Computed values

Compound  Space group  System  Method  Remark  Result
Se-doped InAlP<sub>2</sub> (P4̅m2), 6.25% Se_P, 1.4×10²¹ cm⁻³  -  ordered alloy, neutral dopants in a periodic supercell, undoped r2SCAN lattice parameters, without SOC  HSE06 on r2SCAN geometries  this method missed its lab check  electron optical mass (pristine host, rigid-band model, same carrier concentration) 0.438 m₀; unscreened free-carrier plasma energy from rigid filling of the undoped host's conduction bands to the same electron concentration 2.07 eV
aqueous Si-Si bond cleavage of SiHF-Si by HF plus H<sub>3</sub>O⁺, ten-atom silicon cage capped with H, edge site, as on the (100) face (cluster model)  -  associative mechanism, 3 additional explicit waters, preformed etchant complex at 1 mol/L  ωB97M-V/SMD//B3LYP-D4  this method missed its lab check  relative Gibbs energy of the pre-reactive complex (25 °C, separated reactants as zero) 28.8 kJ/mol; relative Gibbs energy of the intermediate adduct (25 °C, separated reactants taken as zero) 44.3 kJ/mol; ΔG‡ of TS2 for Si–Si scission with 2 H transfers at 25 °C, measured from the separated reactants 99.8 kJ/mol; Gibbs free energy change from the separated reactants to the product complex at 25 °C -69.6 kJ/mol
zinc-blende Si<sub>0.5</sub>Ge<sub>0.5</sub>  -  vacant silicon site complexed with germanium-site boron, an ordered alloy, charge +1, C3v symmetry, local vibrational mode: the 4th highest of 4, 2-fold degenerate, in a phonon gap  r2SCAN  -  mode KE fraction on one Si at 2.04 Å from defect B (max. of 3 values) 0.16; kinetic energy fraction of the mode localized on the 2nd largest contributor of the 3 Si neighbors at 2.04 Å from the defect B 0.16; 3rd highest kinetic energy distribution (KED) fraction among the 3 silicon atoms 2.04 Å from the defect's boron 0.15; kinetic energy distribution (KED) fraction for the B atom in the defect 0.11; squared amplitude of the normalised mass-weighted eigenvector on a nearby Ge atom (highest value among 6 such atoms) 0.04; fractional contribution of a nearby germanium atom to the kinetic energy of the mode (2nd highest of 6 such contributions) 0.04
alpha-quartz SiO<sub>2</sub>  P3<sub>2</sub>21, #154  interstitial sodium complexed with silicon-site aluminum, most stable geometry for each charge state  r2SCAN  not checked against measurements  relaxation volume in charge state 0 25.3 Å^3; strain derivative of the formation energy in charge state 0 under tensile biaxial strain in the (001) plane -135 meV/%; lowest slope of formation energy vs. tensile strain among defect orientations, uniaxial stress along [100], charge 0 -84 meV/%; strain sensitivity of the defect formation energy under [100] uniaxial tensile stress, signed maximum over orientations (q = 0) -36 meV/%
3C-GaP  -  gallium-site palladium, most stable geometry for each charge state  HSE06  the spin is unsure; not checked against measurements  formation enthalpy change ΔH<sub>f</sub> of the defect (q = -1, E<sub>F</sub> = E<sub>VBM</sub>) at -1.5% hydrostatic volumetric strain -11 meV; formation enthalpy change ΔH<sub>f</sub> of the defect (q = -1, E<sub>F</sub> = E<sub>VBM</sub>) at +1.5% hydrostatic volumetric strain 9 meV; formation energy shift for q = -1 at E<sub>F</sub> = E<sub>V</sub> under -2% in-plane biaxial strain on (001), energetically preferred orientation -212 meV; formation energy shift for q = -1 at E<sub>F</sub> = E<sub>V</sub> under +2% in-plane biaxial strain on (001), energetically preferred orientation -207 meV; strain-induced shift in formation energy for the lowest-energy defect orientation, uniaxial stress along [110], -1% strain, q = -1, E<sub>F</sub> = E<sub>VBM</sub> -87 meV; strain-induced shift in formation energy for the lowest-energy defect orientation, uniaxial stress along [110], +1% strain, q = -1, E<sub>F</sub> = E<sub>VBM</sub> -91 meV
amorphous In-Ga oxide (In:Ga = 1:2)  -  In atom (bonded to 5 O; to 6 O without the defect; 3.23 Å from the defect) at an O vacancy holding two H (charge 0; as two H on metals; the missing O was bonded to 2 Ga; nearest metals Ga at 1.7 Å, Ga at 1.9 Å, Ga at 2.6 Å, In at 3.4 Å and In at 3.5 Å)  HSE06 on r2SCAN geometries  such values missed their lab check, which had only other elements; a learned potential made the glass; includes a lasting rearrangement of the glass  ¹¹⁵In quadrupole coupling C_Q (eQV_zz/h) 291 MHz
aqueous reaction in which H<sub>2</sub>O<sub>2</sub> combined with NH<sub>3</sub> oxidizes the silicon–silicon bond of SiH(SiH<sub>3</sub>)F-SiH<sub>3</sub> (a molecular model of silicon)  -  extra explicit H2O: 3, etchant: 1 M and preassociated, oxidation: multistep  LC-ωPBE-D3(BJ)/SMD//B3LYP-D4  this method missed its lab check; the change with temperature is unreliable  log10(k<sub>Eyring</sub>/s⁻¹) per bond at 80 °C with 1 mol/L pre-associated etchant 2.8
amorphous In-Ga-O with In:Ga = 1:5  -  O atom (bonded to 1 In and 2 Ga; 2.26 Å from the defect) at an O vacancy (charge 0; the missing O was bonded to 3 Ga; nearest metals Ga at 1.4 Å, Ga at 1.8 Å, Ga at 2.2 Å, Ga at 3.4 Å and Ga at 3.4 Å)  HSE06 on r2SCAN geometries  such values missed their lab check; a learned potential made the glass  oxygen-17 quadrupolar coupling C_Q 6.01 MHz
the aqueous cleavage of the Si-Si bond of Si(OH)3-SiH2SiH3 (a cluster model of silicon) by HF2⁻  -  3 further explicit waters, etchant at 1 mol/L, associative path  r2SCAN-D4/SMD//B3LYP-D4  this method missed its lab check  relative Gibbs energy of the pre-reactive complex (25 °C, separated reactants as zero) 0.5 kJ/mol; Gibbs free energy of the first transition state (Si-F bond formation) relative to the separated reactants at 25 °C 47.7 kJ/mol; relative Gibbs energy of the intermediate adduct (25 °C, separated reactants taken as zero) 19.7 kJ/mol; Gibbs free energy of TS2 (Si–Si cleavage and H transfer) relative to the separated reactants at 25 °C 46.5 kJ/mol; Gibbs free energy change from the separated reactants to the product complex at 25 °C -111.1 kJ/mol
amorphous oxide with a metal composition of In:Ga:Zn = 3:1:1  -  In atom (bonded to 6 O; 3.64 Å from the defect) at an O vacancy holding two H (charge +2; as one H on metal and a hydroxyl; the missing O was bonded to 2 In and 1 Ga; nearest metals Ga at 1.7 Å, In at 2.3 Å, In at 2.9 Å, In at 3.3 Å and Zn at 3.4 Å)  r2SCAN  not checked against measurements; a learned potential made the glass; includes a lasting rearrangement of the glass; without the cell's charged background, about 0.2 eV higher per unit of positive charge; with the core hole its sign may differ  initial-state In 1s core-level binding energy shift relative to the In average in the defect-free film -0.20 eV; initial-state In 1s core-level shift (CLS) from the same atom's binding energy in the pristine structure 0.13 eV
unsupported (001) nanosheet comprising 6 cationic layers of orthorhombic Pca21-ZrO<sub>2</sub>  -  polar axis c, 1×2 cell, with 2 × (OH⁻ added on the positive face and H⁺ added on the negative face), doped with 1 N for O and 1 F for O per 53 Å² cell, dopants in the outermost cation layer at the polarization's negative face  PBEsol on r2SCAN+rVV10 geometries  not checked against measurements  ΔE<sub>sol</sub> for host + HF + NH<sub>3</sub> → N-doped host + H<sub>2</sub>O 0.077 eV per N
wurtzite AlN  P63mc  Au on Al's site, charge 0, spin 1, about C1 symmetry, nucleus: N with 3 Al at 1.83 to 1.88 Å and 1 Au at 2.12 Å, 2.12 Å from the atom with the most spin  HSE06  -  ¹⁴N HFC principal value A<sub>ii</sub> (lowest in magnitude) 0.69 MHz; intermediate-magnitude principal value of the ¹⁴N hyperfine tensor -1.26 MHz; A(¹⁴N) principal value (largest in magnitude) 13.1 MHz; core spin-polarisation contribution to the ¹⁴N Fermi contact term -5.24 MHz
a (001) superlattice of anatase TiO2 and HfO2  -  2 and 1 cation planes in turn, stress-free, space group C2/c, the ideal anatase cell's axes a ≤ b  PBEsol  not checked against measurements  cell parameter a 3.861 Å; lattice parameter b 3.861 Å; cell length c 9.842 Å; unit-cell volume per formula unit (V/Z) 36.68 Å^3; max. cell-angle deviation from 90° 0.1 degrees
gaseous Al(NEtMe)3  -  name: tris(ethylmethylamido)aluminium  binary-encounter-Bethe (BEB) theory on G0W0 levels//ωB97X-D3(BJ)  not checked against measurements  electron-impact TICS at 10 eV 0.931 Å²; electron-impact TICS at 12 eV 2.13 Å²; electron-impact TICS at 15 eV 5.83 Å²; electron-impact TICS at 20 eV 14.3 Å²; electron-impact TICS at 30 eV 26.5 Å²; electron-impact TICS at 50 eV 36.2 Å²
SrTiO<sub>3</sub> in non-crystalline form  -  reaction Sr-O + H2 → Sr-H + H-O of one molecule with one Sr-O bond, at a representative 2.59 Å Sr–O bond, with the attacked Sr coordinated by 7 O, and the leaving O by 1 Ti and 3 Sr at 89°, 97° and 110° to that bond  rev-vdW-DF2 on r2SCAN+rVV10 geometries  the same calculation in r2SCAN+rVV10 missed its lab check on reaction energies; a learned potential made the glass; other bonds change too; the search is unsure in glasses with a metal; reducing the cations instead may be far more favourable; the attacked bond doesn't fully break  reaction energy relative to the gas-phase molecule and the pristine glass (negative = exothermic) 1.27 eV
Nb<sub>4</sub>N<sub>3</sub>  I4/mmm, #139  interstitial gallium  PBEsol on r2SCAN geometries  not checked against measurements  heat of solution of Ga from bulk gallium 3.56 eV